Calculated properties

PBEsol gives Ti3Pt2PdZn2Al [Amm2] a ΔHf of -0.74 eV atom⁻¹.